DFT results

## a-InZnO (In:Zn = 1:5), Zn atom (bonded to 4 O; 3.23 Å from the defect) at interstitial H (charge -1; as H on metal; nearest metals Zn at 1.6 Å, In at 2.1 Å, Zn at 2.6 Å, Zn at 3.2 Å and Zn at 3.2 Å)
LAK on r2SCAN geometries results
remark: such values missed their lab check; a learned potential made the glass; usually not the lowest form at this charge
⁶⁷Zn quadrupole coupling C_Q (eQV_zz/h): 22.0 MHz

## rutile TiO2 with 1 Ge for Ti in 8 formula units, (001) film at -2% biaxial strain, space group C2/m, the ideal rutile cell's axes a ≤ b, single domain at 0 K and fixed strain
LDA results
remark: the same calculation in r2SCAN+rVV10 missed its lab check; undoped rutile TiO2 comes out much too soft
smallest eigenvalue of the static dielectric tensor: 97.9
intermediate principal static dielectric constant: 127
largest eigenvalue of the static dielectric tensor: 191

## clean Cu(111), reaction RuCp2 → C10H9Ru* + H* (by C-H scission; RuCp2 = bis(cyclopentadienyl)ruthenium) at a full inhibitor layer of butylphosphonic acid (bound by BuPO3H2 → PC4H10O3* + ½ H2; 5.4 per nm²), supercell area 1.48 nm², p$_{gas}$ = 10 Pa
transition-state theory on optB88-vdW//r2SCAN+rVV10 results
remark: not checked against measurements; a surface atom is drawn up, over an unknown barrier; an inhibitor lifts off the surface, over an unknown barrier; from a constrained structure, not a true saddle; includes a rearrangement of the surface; the inhibitors move aside, over an unknown barrier; with estimated vibrations
Arrhenius activation energy for reaction from the adsorbed state (250 °C): 3.53 eV
log10 of the first-order rate constant for reaction of the adsorbed species, in s⁻¹, at 250 °C: -21.3
log10 of the reaction probability at 250 °C: -33.1

## adsorbed CH$_3$NH$_2$ on Mo(111)
optB88-vdW//rev-vdW-DF2 results
remark: the same calculation in rev-vdW-DF2 missed its lab check
surface binding energy of the adsorbate, E$_b$ (negative if bound): -1.28 eV
ΔE$_{form}$ with CH$_4$, NH$_3$ and H$_2$ gases as the energy reference: -0.25 eV

## single K atom on free-standing monolayer 1H-TaS$_2$ with one S of the top layer substituted by O, adsorption geometry, approach from the underside
rev-vdW-DF2 results
remark: the same calculation in r2SCAN+rVV10 missed its lab check
height relative to the layer mid-plane (negative below): -3.95 Å

## amorphous In-Ga-Zn oxide (In:Ga:Zn = 3:1:2), Zn atom (neighbours O at 1.95, 1.97, 2.06 and 2.10 Å; nearest metal In at 2.94 Å; 4.24 Å from the defect) at interstitial H (charge 0; as H on metal; nearest metals Zn at 1.8 Å, In at 2.3 Å, In at 2.8 Å, Zn at 3.0 Å and Ga at 3.1 Å)
LAK on r2SCAN geometries results
remark: a learned potential made the glass; the structure isn't a minimum in HSE06; the isotropic part lacks core polarization; this form is never the stable one in HSE06
⁶⁷Zn isotropic hyperfine parameter A$_{iso}$: 8.1 MHz
smallest-magnitude ⁶⁷Zn A-tensor principal component: 7.0 MHz
principal ⁶⁷Zn hyperfine coupling constant of intermediate magnitude: 7.4 MHz
largest-magnitude principal component of the zinc-67 hyperfine interaction: 9.8 MHz

## *AlCl₄ → *AlCl₃ + *Cl on theta-CuAl₂(001) (Al-terminated)
r2SCAN+rVV10//rev-vdW-DF2 results
remark: this method puts whole depositions too far uphill
reaction energy at infinite separation of the adsorbed species: 0.10 eV

## elementary step cyclo-C6* → open-chain C6* over Al-terminated Al$_3$Ta(110), chain-C6: a chain of bare carbon atoms, ring-C6: a ring of bare carbon atoms
rev-vdW-DF2 results
remark: the surface itself rearranges
breaking C–C bond length in the transition state: 2.10 Å
magnitude of the imaginary frequency at the transition state in the rigid-slab approximation: 233 cm-1
ΔE$_{ZPE}$‡ for the forward reaction: -0.13 eV

## the gas-phase dissociative electron attachment e⁻ + WSF3 → WF3⁻ + S
ωB97M-V//ωB97X-D3(BJ) results
remark: not checked against measurements
0 K thermochemical threshold energy: 3.57 eV

## bare Ru(0001) versus methylated amorphous SiO$_2$ (SiOCH model) with 2.8 Si-CH$_3$ per nm² and 1.4 OH per nm², initial uptake of bis(ethylcyclopentadienyl)ruthenium after the inhibitor 3-hexyne (100 Pa; a full layer wherever it stays), under 10 Pa of precursor
transition-state theory on r2SCAN+rVV10 (no better than guessing on published processes) results
remark: this method missed its lab check on sticking probabilities; first steps on ideal surfaces, not a film's selectivity; one patch of a glass that a learned potential made; the slab may have a lower form; this approach missed its lab check on selectivity; uptake on Ru(0001) is rough; uptake on SiOCH may be too high
lg of the substrate-to-substrate uptake rate ratio, Ru(0001) divided by SiOCH, T = 250 °C: 4.1
lg of the substrate-to-substrate uptake rate ratio, Ru(0001) divided by SiOCH, T = 350 °C: 2.6

## coincidence interface of W(110) with Al-terminated α-Al2O3(0001), 11:4 surface unit cells, twist angle 7.1°, in-plane strain in Al$_2$O$_3$ of 3% and -3.4%
r²SCAN results
remark: not checked against measurements; an idealized interface; the partner is strained, as a thick film wouldn't be
work of separation for cohesive failure in the W, leaving its interfacial layer bonded to the other side: 6.90 J/m^2

## CaPd$_5$ (P6/mmm, #191), crystal structure from r2SCAN
r2SCAN + SOC results
ballistic conductance per unit area across the (0001) plane: 0.890 ×10¹⁵ S/m²
ballistic conductance per unit area across the (10$\bar{1}$0) plane: 0.605 ×10¹⁵ S/m²
ballistic conductance per unit area across the (11$\bar{2}$0) plane: 0.617 ×10¹⁵ S/m²
ballistic conductance per unit area across the (10$\bar{1}$1) plane: 0.848 ×10¹⁵ S/m²

## one In atom adsorbed on a freestanding 1H-MoS$_2$ monolayer bearing one upper-surface V_S, at 4% biaxial tension, adsorption geometry, approach from the underside
r2SCAN+rVV10 results
remark: this method missed its lab check
height relative to the layer mid-plane (negative below): -3.60 Å

## gaseous SiCpH3⁺, doublet, cation of: (cyclopentadienyl)silane
ωB97X-D3(BJ) results
length of the shortest bond between central Si and ligand C: 1.967 Å
center-to-ligand d$_{max}$(Si–C): 3.633 Å
centre-to-ligand Si–H distance: 1.476 Å
smallest angle subtended at Si by a Cp centroid and H: 81 degrees
maximum Cp–Si–H angle: 116 degrees
minimum H-Si-H angle: 113 degrees

## amorphous Si3N4 with 4.3 NH2 and 4.3 NH per nm², reaction N-H* + MoO2Cl2 → N-MoO2Cl* + HCl at a full inhibitor layer of acetic acid (bound by AcOH + NH2* → C2H3O2* + NH3; 4.3 per nm²), 1.16 nm² cell
optB88-vdW//r2SCAN+rVV10 results
remark: not checked against measurements; its edge-sharing tetrahedra may be unusually reactive; one patch of a glass that a learned potential made; the slab has a lower form
ΔE$_{TS}$ (vs. separated reactants): 0.46 eV
activation energy E$_a$ referenced to the adsorbed state: 1.50 eV
energy of the adsorbed products relative to the separated reactants: -0.29 eV
E(separated products) − E(separated reactants): 0.05 eV

## V_O in low-density a-InGaZnO$_4$ (5.53 g/cm³), mean over O sites whose first shell is 1 In + 3 Zn
r²SCAN results
remark: a learned potential made the glass; not checked against measurements
ΔE relative to the O-site average, q = +2: 0.04 eV

## ZrO$_2$ in the tetragonal P42/nmc structure with Gd replacing 6.25% of the cations and F replacing 3.12% of the anions, zero stress, one Zr$_{30}$Gd$_2$O$_{62}$F$_2$ special quasirandom structure (SQS)
r2SCAN+rVV10 results
remark: not checked against measurements
minimum pseudocubic lattice parameter: 5.107 Å
b$_{pc}$ (a$_{pc}$ ≤ b$_{pc}$ ≤ c$_{pc}$): 5.116 Å
maximum pseudocubic lattice parameter: 5.217 Å

## SnS-type monolayer SnS, ε$_{armchair}$ = +4%, zigzag axis fixed, relaxed from a polar configuration
PBEsol results
remark: not checked against measurements
VBM relative to the vacuum level above: -4.608 eV
conduction band minimum relative to the top vacuum level: -3.341 eV

## gaseous PtCl2(CO)2, name: dicarbonyldichloroplatinum
r2SCAN-D4//ωB97X-D3(BJ) results
remark: not checked against measurements
ionization energy without geometry relaxation: 9.91 eV
IE_ad: 9.64 eV
vertical electron affinity (VEA): 1.22 eV
electron affinity E(optimized neutral) − E(optimized anion): 1.98 eV
anion VDE: 3.01 eV

## In-Ga-Zn oxide (amorphous, 4:2:3 metal atomic ratio), H atom (neighbours In at 1.83 Å (which has 5 O), In at 2.16 Å (5 O); nearest O at 2.43 and 2.79 Å) at an O vacancy holding one H (charge +1; as H on metal; the missing O was bonded to 3 In; nearest metals In at 2.0 Å, In at 2.5 Å, Zn at 2.8 Å, In at 2.9 Å and In at 3.3 Å)
r²SCAN results
remark: such values missed their lab check, which had only other elements; a learned potential made the glass
²H quadrupole coupling C_Q (eQV_zz/h): 0.053 MHz
asymmetry η$_Q$ of the quadrupole coupling tensor: 0.17

## reaction Ti(N(CH3)2)2* → Ti(CH3NCH2)(N(CH3)2)* + H* on N/Ti-terminated TiN(100)
optB88-vdW//rev-vdW-DF2 results
remark: the same calculation in rev-vdW-DF2 missed its lab check; the barrier may be too low, as DFT didn't follow the whole path; the top lies below the separated reactants or products
E$_a$ from the adsorbed reactant: 0.46 eV

## Hf–N bond-breaking reaction of Hf(OH)$_3$-NH$_2$ (a cluster representing an oxidized hafnium nitride surface) with F⁻ in water, 3 additional explicit water molecules, 1 M etchant, pathway in which the metal first binds the incoming group
DLPNO-CCSD(T)/CBS//B3LYP-D4 plus ωB97M-V/SMD solvation results
remark: this method missed its lab check; the metal has fewer neighbors than in many solids, so may react far more easily than its film; the metal may hold too few waters; ωB97M-V's barriers on metals are below measured ones
Δ‡G at 25 °C (greatest increase from the reactants or any preceding local minimum): 48.7 kJ/mol
log₁₀(k$_{TST}$/s⁻¹) per bond (25 °C, [etchant] = 1 M): 4.3

## ionizing electron–AlH$_2$(NH$_3$) collision in the gas phase that yields the AlH$_2$ cation, a neutral NH$_3$ fragment and 2 free electrons
PBE0-D3(BJ)//ωB97X-D3(BJ) results
remark: not checked against measurements
0 K thermochemical threshold energy: 8.23 eV

## P substituting for one Rh atom 2.2 Å beneath the stepped Rh(211) surface
rev-vdW-DF2 results
Δz of P from the topmost clean-surface atoms (positive outward): -2.13 Å
Δr(P) relative to the lattice site: 0.36 Å
distance from the phosphorus atom to its nearest rhodium neighbor: 2.41 Å
Bader charge on P: 0.14 e
maximum host-atom displacement: 0.15 Å

## bromine-terminated silicon (100) in the 2×1 reconstruction (one Br at each end of every dimer), one impact of a neutral 25 eV H atom, incident along the normal, aimed at a point 0.1 Å from the highest Si atom, on a line that passes 0.77 Å from Br 2.1 Å above the top and 0.10 Å from Si at the top, slab at 0 K
r2SCAN molecular dynamics results
remark: not checked against measurements; one trajectory, not a mean
N$_{broken}$ (slab bonds, final): 0.00

## gaseous ReO(OH)⁻, doublet, anion of: hydroxooxorhenium
PBE0-D3(BJ)//ωB97X-D3(BJ) results
electronic energy of the quartet relative to the doublet: 0.48 eV

## splitting of SiH$_2$OC(CH$_3$)(CHC(CH$_3$)(O))* on Co(0001) into co-product adsorbates acetylacetonate (acac*) and SiH$_2$*, acac: acetylacetonate
r2SCAN+rVV10//rev-vdW-DF2 results
remark: the same calculation in rev-vdW-DF2 missed its lab check; the saddle has no imaginary mode on a rigid slab; the barrier may be far too high, as the path may not begin at the reactant's lowest pose
E$_a$ from the adsorbed reactant: 0.88 eV

## rock-salt phase of MgO, (001) layer biaxially strained by -2%, I4/mmm space group, pseudocubic a axis no longer than b
LDA results
remark: the same calculation in PBEsol on the r2SCAN+rVV10 structure missed its lab check
clamped-ion permittivity ε$_∞$,a: 3.05
b-axis optical permittivity: 3.05
ε$_∞$ (E ∥ c): 3.13

## Cu on Mo's site in free-standing monolayer 2H-MoS2
HSE06 results
favored charge state with the Fermi energy at the gap centre: 0.00 e
q$_{max}$ (stable charge states): 1 e
lowest thermodynamically stable charge state: -1 e

## Mo single atom on defective free-standing 1H-WS$_2$ monolayer with a four-atom vacancy (1 W + 3 neighbouring S) cut from the upper side
rev-vdW-DF2 on r2SCAN+rVV10 geometries results
remark: the same calculation in r2SCAN+rVV10 missed its lab check; the top is a crossing of two electronic states
saddle-point energy for permeation relative to the free atom: -7.18 eV
energy relative to an adatom on the pristine sheet at the transition state for passing through: -6.20 eV

## gas-phase dissociative ionization e⁻ + InMe(SH) → In(SH)⁺ + CH3 + 2 e⁻
ωB97M-V//ωB97X-D3(BJ) results
remark: not checked against measurements
0 K thermochemical threshold energy: 9.38 eV

## the gas-phase dissociative ionization e⁻ + GeMe2I → GeMeI⁺ + CH3 + 2 e⁻
B2GP-PLYP-D3(BJ)//ωB97X-D3(BJ) results
remark: not checked against measurements
0 K thermochemical threshold energy: 10.10 eV